Computed values

When Zr$_4$P$_3$Te$_2$ (#164) is calculated with r2SCAN+rVV10, from the Fermi surface, the average Drude plasma frequency is 3.60 eV. When ScBeZn (#74) is calculated with DFT (PBE), the net magnetic moment μ is 0.0 μB/atom. When KTaF$_6$ (#132) is calculated with r2SCAN meta-GGA, the volumetric mass density is 4.14 g/cm^3, the energy relative to the most stable decomposition products is -42 meV/atom and the cohesive energy of the solid is 5.27 eV/atom. When FrAlSi$_2$O$_6$ (#20) is calculated with r2SCAN meta-GGA, the calculated direct gap E$_g$^dir is 5.33 eV. When GaAlSb$_2$ (#122) is calculated with HSE06 hybrid DFT, the net magnetic moment μ is 0.0 μB/atom. When NaBeAs$_2$ (#129) is calculated with r2SCAN+rVV10, from the optical spectrum, the intraband plasma frequency is 6.64 eV. When BaHgO$_2$ (#166) is calculated with r2SCAN with independent particles and HSE06's gap, the ion-clamped dielectric constant within the independent-particle approximation (IPA) is 3.53, the Abbe value is 23.7, the polarization anisotropy of the absorption onset is 0.37 eV and the abs. coeff. (589 nm) is 0.00 per μm. When Cu2Sb (I4/mmm) is calculated with r2SCAN meta-GGA, the heat of formation is 0.0 eV/atom. Measurements on Cu2Sb (P4/nmm) find a formation enthalpy of -2.75 kcal/mol, or -0.0398 eV/atom. We ran HSE06 hybrid DFT on In$_2$SiF$_6$ (#225) and found that its calculated band gap E$_g$ is 4.9 eV. We ran r2SCAN+rVV10 on Sr$_2$Pb$_2$BrCl$_7$ (#6) and found that its net magnetic moment μ is 0.0 μB/atom. When CaMg2Pt2 (I4/mmm) is calculated with DFT (PBEsol), the phonon-limited electrical resistivity at 300 K in the lowest-resistivity direction is 4.56 micro-ohm cm, the ρ$_{max}$/ρ$_{min}$ over crystal directions is 3.11 and the electrical resistivity of a square nanowire 8 nm wide at 300 K is 10.0 micro-ohm cm. We ran the Bethe-Salpeter equation (on r2SCAN's bands) on KCu$_2$NbS$_4$ (#40) and found that its BSE binding energy of the lowest singlet exciton is 0.510 eV, its E(first non-dark singlet) − E(S$_1$) is 140 meV and its singlet–triplet energy gap ΔE$_{ST}$ is 64.0 meV. When spinel CdAl$_2$O$_4$ (#227) is calculated with HSE06 hybrid DFT, the calculated band gap E$_g$ is 4.5 eV. We ran derived from perturbation theory for the dielectric response (r2SCAN) on PdSnS (#198) and found that its maximum principal refractive index n$_{max}$ is 5.25 and its ⟨Z*⟩(Pd) is -2.10 e. When CaMn$_2$As$_2$ (#194) is calculated with r2SCAN meta-GGA, the volumetric mass density is 4.60 g/cm^3, the energy relative to the most stable decomposition products is 34 meV/atom and the cohesive energy of the solid is 3.74 eV/atom. When KNa$_2$(BF$_4$)$_3$ (#21) is calculated with r2SCAN meta-GGA, the high-frequency dielectric constant is 1.63.